An ordered monolayer of the phosphonic acid C12H27O3P (R-PO(OH)2 → RPO3H* + H*, R = dodecyl, H* on a surface anion) on bare (0001) surface of α-Al₂O₃ was studied in optB88-vdW on rev-vdW-DF2 geometries (remark: not checked against measurements; a small difference, which magnifies errors; at one density or more, protons moved, so the layer isn't quite the equation's product; at one density or more, includes a rearrangement of the surface), where its reaction energy per added molecule (on going from 2.56 to 3.41 per nm², negative if favourable) equals -3.4 eV and its reaction energy per added molecule (on going from 3.41 to 5.11 per nm², negative if favourable) equals -4.4 eV. An inhibitor layer of p-toluidine (bound by toluidine → C7H8N* + ½ H2) on bare Cu(111) (1.48 nm² cell) was studied in rev-vdW-DF2//r2SCAN+rVV10 (remark: r2SCAN+rVV10 missed its lab check on layers' densities and losses), where its reaction energy per added molecule (from 0 to 0.7 per nm²) equals -0.21 eV, its reaction energy per added molecule (from 0.7 to 1.3 per nm²) equals -0.19 eV, its reaction energy per added molecule (from 1.3 to 2 per nm²) equals -0.21 eV, its reaction energy per added molecule (from 2 to 2.7 per nm²) equals -0.25 eV, its reaction energy per added molecule (from 2.7 to 3.4 per nm²) equals -0.38 eV and its reaction energy per added molecule (from 3.4 to 4 per nm²) equals -0.25 eV. Within optB88-vdW on rev-vdW-DF2 geometries, an ordered monolayer of the carboxylic acid C3H6O2 (R-COOH → RCOO* + H*, R = ethyl, H* on a surface anion) on bare monoclinic HfO₂(1̄11) substrate (remark: not checked against measurements; a small difference, which magnifies errors) is found to have a reaction energy per added molecule (on going from 2.29 to 4.58 per nm², negative if favourable) of -1.8 eV. An ordered monolayer of the silanetriol C11H26O4Si (O-H* + R-Si(OH)3 → O-Si(OH)2R* + H2O, R = 11-hydroxyundecyl) on β-Si3N4(0001) with 6.0 OH and 6.0 NH per nm² was studied in r2SCAN+rVV10 on rev-vdW-DF2 geometries (remark: not checked against measurements; the silanes aren't cross-linked; a small difference, which magnifies errors), where its reaction energy per added molecule (on going from 2.00 to 4.00 per nm², negative if favourable) equals -1.0 eV. An inhibitor layer of ethanethiol (bound by EtSH → C2H5S* + ½ H2) on clean molybdenum (110) surface (in-plane cell area 1.54 nm²) was studied in RPBE//r2SCAN+rVV10 (remark: r2SCAN+rVV10 missed its lab check on layers' densities and losses), where its reaction energy per added molecule (from 0 to 0.7 per nm²) equals -1.88 eV, its reaction energy per added molecule (from 0.7 to 1.3 per nm²) equals -1.78 eV, its reaction energy per added molecule (from 1.3 to 2.6 per nm²) equals -1.74 eV, its reaction energy per added molecule (from 2.6 to 3.3 per nm²) equals -1.37 eV, its reaction energy per added molecule (from 3.3 to 4.6 per nm²) equals -1.22 eV and its reaction energy per added molecule (from 4.6 to 5.2 per nm²) equals -0.88 eV. An inhibitor layer of trimethoxy(phenyl)silane (bound by SiPh(OMe)3 → SiC9H13O3* + ½ H2) on clean tungsten (110) surface (in-plane cell area 1.48 nm²) was studied in r2SCAN+rVV10 (remark: this method missed its lab check on layers' densities and losses), where its reaction energy per added molecule (from 0 to 0.7 per nm²) equals -3.84 eV. An inhibitor layer of trimethoxy(phenyl)silane (bound by SiPh(OMe)3 + H* → SiC8H11O2* + CH4O) on methylated a-SiO₂ (SiOCH model) with 2.8 Si-CH₃ and 1.4 OH per nm² (in-plane cell area 1.45 nm²) was studied in ωB97M-V//r2SCAN+rVV10 (remark: r2SCAN+rVV10 missed its lab check on layers' densities and losses; another form might fill its gaps; one patch of a glass that a learned potential made; the slab may have a lower form; this layer may not form), where its reaction energy per added molecule (from 0 to 0.7 per nm²) equals -0.82 eV and its reaction energy per added molecule (from 0.7 to 1.4 per nm²) equals 0.34 eV. Within r2SCAN+rVV10 on rev-vdW-DF2 geometries, an ordered monolayer of C6H6O (R-OH → RO* + H*, R = phenyl, H* on a surface anion) on clean Cu₂O(111) surface (remark: not checked against measurements; a non-stoichiometric surface may be more stable; a small difference, which magnifies errors; at one density or more, not every molecule is bonded to the surface; at one density or more, protons moved, so the layer isn't quite the equation's product; at one density or more, includes a rearrangement of the surface) is found to have a reaction energy per added molecule (on going from 3.23 to 4.84 per nm², negative if favourable) of -1.0 eV. An inhibitor layer of hexanethiol (bound by HexSH → C6H13S* + ½ H2) on bare TiN(100) (1.78 nm² cell) was studied in rev-vdW-DF2//r2SCAN+rVV10 (remark: r2SCAN+rVV10 missed its lab check on layers' densities and losses), where its reaction energy per added molecule (from 3.9 to 4.5 per nm²) equals -1.04 eV, its reaction energy per added molecule (from 4.5 to 5 per nm²) equals -1.73 eV and its reaction energy per added molecule (from 5 to 5.6 per nm²) equals -1.43 eV. An ordered monolayer of the alkyne C8H6 (R-C≡CH → RCC* + ½ H2, R = phenyl) on bare Ru(0001) substrate was studied in optB88-vdW on rev-vdW-DF2 geometries (remark: not checked against measurements; a small difference, which magnifies errors), where its reaction energy per added molecule (on going from 3.17 to 3.97 per nm², negative if favourable) equals -2.8 eV and its reaction energy per added molecule (on going from 3.97 to 4.54 per nm², negative if favourable) equals -1.9 eV. An inhibitor layer of butylphosphonic acid (bound by BuPO3H2 → PC4H10O3* + H*) on AlN(0001) with 0.75 ML NH₂ + 0.25 ML NH₃ on the surface Al atoms (in-plane cell area 1.00 nm²) was studied in rev-vdW-DF2//r2SCAN+rVV10 (remark: r2SCAN+rVV10 missed its lab check on layers' densities and losses; the polar slab has an unscreened field; this layer may not form), where its reaction energy per added molecule (from 0 to 1 per nm²) equals -1.46 eV, its reaction energy per added molecule (from 1 to 2 per nm²) equals -1.72 eV, its reaction energy per added molecule (from 2 to 3 per nm²) equals -1.42 eV, its reaction energy per added molecule (from 3 to 4 per nm²) equals -1.51 eV and its reaction energy per added molecule (from 4 to 5 per nm²) equals -0.35 eV.